Computed values

monoclinic Co₃Pd₄ (C2/m) / r2SCAN meta-GGA / formation energy from the elements 0.04 eV per atom
CuAu-ordered Ga₀.₅Al₀.₅As (P-4m2) / HSE06 hybrid DFT / phonon thermal conductivity in the direction of highest conductivity at 300 K from HSE06 Boltzmann transport calculations 44.85 W/m·K
orthorhombic Ba₃GeO₄ (Pnma) / HSE06 hybrid DFT / calculated minimum direct band gap 2.25 eV
trigonal molybdenum hemicarbide (Mo₂C) (P-31m) / r2SCAN meta-GGA / K_0 311 GPa; vs measured: Mo2C (phase not stated): bulk modulus = 307 GPa
tetragonal Ga₂TeS₂ (I4₁md) / r²SCAN+rVV10 / LTC in the direction of easiest heat flow at 300 K from the phonon Boltzmann equation at the r2SCAN level 4.69 W/m·K
hexagonal MoRu₃ (P6₃/mmc) / r2SCAN meta-GGA / root mean square Fermi velocity 4.14 10⁵ m/s / a-axis plasma energy ħω_p 4.99 eV / unscreened plasma frequency along b 4.99 eV / ω_p,c 6.81 eV
Rh5Cu (P4/mmm) / r²SCAN, for the best-conducting or the mean polarisation / energy of the first plasmon for the polarisation of highest conductivity or averaged over polarisations 9.12 eV
YZr3N4 (Pm-3m) / DFT (PBEsol) / phonon contribution to the resistivity at T = 300 K along the best-conducting axis 13.26 μΩ cm / resistivity anisotropy ρ_max/ρ_min 1.00 / resistivity due to phonon scattering at 77 K, calculated with Ziman's formula 1.05 μΩ cm / temperature coefficient of the phonon-limited resistivity at 300 K 0.440 % per K / τ_Drude(300 K) 6.7 fs / plasma frequency (PBEsol) 7.45 eV
CaCu4As3 (P4/mmm) / r2SCAN meta-GGA / V/N 16.7 Å³ per atom
orthorhombic Mg₂VN₃ (Cmc2₁), temperature: 300, mass of: V, mass: 74.9 / Boltzmann equation in the hybrid HSE06, with V's mass set to 74.9 / off-diagonal share of the phonon thermal conductivity at 300 K in an HSE06 BTE calculation with the mass of one atomic species changed 0.97 % / HSE06-BTE ratio of four-phonon to total scattering for heat-conducting modes at T = 300 K, with the mass of one atomic species altered 2.8 % / κ_L-weighted median phonon MFP at 300 K (HSE06 BTE, one element's atomic mass modified) 100.2 nm / a-axis lattice thermal conductivity at 300 K (BTE, HSE06, atomic mass of one element modified) 30.05 W/m·K / κ_ph,b (300 K, HSE06 BTE, modified mass for one atomic species) 33.90 W/m·K / HSE06 phonon thermal conductivity in the c direction at 300 K from the Boltzmann transport equation with the mass of one atomic species changed 35.41 W/m·K
monoclinic ordered Hf₀.₅Zr₀.₅O₂ (P2₁/c) / r²SCAN+rVV10 / calculated band-gap energy 4.28 eV
FeSi-type TcSi / r²SCAN, with independent particles / film extinction coefficient at 365 nm 2.36 / thin-film refractive index (n) at λ = 365 nm 3.19
rhombohedral InSbTe₃ (R3m) / r²SCAN's bands fitted to HSE06's (with spin-orbit coupling) / input bandgap (HSE06+SOC) 0.12 eV
A-site-ordered perovskite YCu₃Mn₄O₁₂ / Boltzmann equation in r²SCAN+U (remark: without scattering by electrons or spins; metallic, and in good metals electrons carry most of the heat; the lattice part leaves out scattering by electrons, so may be too high) / r2SCAN+U Boltzmann-transport phonon thermal conductivity anisotropy factor (highest/lowest direction) at T = 300 K 1.00 / lattice thermal conductivity along the least conductive direction at 300 K (BTE, r2SCAN+U) 10.24 W/m·K / average lattice thermal conductivity at 300 K (r2SCAN+U) 10.24 W/m·K
anti-rutile dititanium nitride / r2SCAN meta-GGA / electrical resistivity at 300 K 22.9 μΩ cm
orthorhombic BaGd₂NiO₅ (Immm), (010) face / r²SCAN+U (remark: with the H2O split) / E_ad for H₂O adsorption -1.67 eV
monoclinic ordered AgGaSe₀.₅S₁.₅ (C2), (101) face / r2SCAN meta-GGA / surface formation energy 0.47 J/m^2
orthorhombic ScVO₃ (Ibca), temperature: 300, grain: 50 / HSE06 hybrid DFT (remark: without scattering by spins, k-mesh untested) / phonon thermal conductivity in the direction of highest conductivity at 300 K from HSE06 Boltzmann transport calculations 14.98 W/m·K / κ_L,avg (300 K, isotopically pure, BTE, HSE06) 14.50 W/m·K / phonon thermal conductivity along a at 300 K from the BTE with HSE06 force constants 14.98 W/m·K / b-axis lattice thermal conductivity at 300 K (HSE06, phonon BTE) 14.86 W/m·K / component of the lattice thermal conductivity tensor along c at 300 K (DFT-HSE06, BTE) 13.64 W/m·K
KC2O2N5 (P-1) / r2SCAN meta-GGA / K_0 17 GPa
monoclinic Ra₅CrN₅ (C2/m) / r²SCAN+rVV10 / LTC in the direction of easiest heat flow at 300 K from the phonon Boltzmann equation at the r2SCAN level 2.79 W/m·K
monoclinic NdMoBO₆ (P2₁/c), element: O, site: O6 / the Bethe-Salpeter equation for an X-ray absorption spectrum (on r²SCAN's bands) (remark: at one of O's 6 sites) / BSE absorption cross-section at the first O K-edge peak 2.36 Mb
monoclinic HfTi₂N (C2/m), spin-orbit: if heavy / the Boltzmann equation for a metal (on r²SCAN's electron-phonon coupling, with PBEsol's spin-orbit correction) / resistivity due to phonon scattering at 300 K, calculated with the r2SCAN functional and any correction for spin-orbit interaction 63.88 μΩ cm / lowest principal value of ρ_e-ph at 300 K from r2SCAN with any correction for spin-orbit interaction 53.23 μΩ cm / r2SCAN electrical resistivity anisotropy ratio (max/min, including any SOC correction) 1.84 / electronic mean free path ℓ at T = 300 K from r²SCAN, with any spin–orbit coupling correction included 3.3 nm / τ_Drude(300 K) 12.2 fs / line resistivity at 8 nm linewidth and 300 K (square cross-section, r2SCAN with any spin-orbit coupling correction) 73.9 μΩ cm
triclinic Fe₇Ti₃O₁₅ (P-1) / r²SCAN+U / mass density 4.93 g/cm3 / decomposition energy (negative if stable) 5 meV/atom
orthorhombic Hf₃SnC (Cmcm), (010) face / DFT (PBEsol) / surface formation energy 1.87 J/m^2